DFT results

formula & case & functional & remark & net spin moment, q = -1 [μB] & shortest bond length of the Si atom, to Si, charge state -1 [Å] & IAO-based partial atomic charge on Si at total charge -1 [e] \\
\hline
threefold-coordinated Si atom with one dangling bond and three Si neighbours, near the interface between Si$_{2}$N$_{2}$O and Si(001) & 1.0 Å into the Si from interface 2 & DFT-HSE06 & one site in one model & 0.00 & 2.386 & -0.30 \\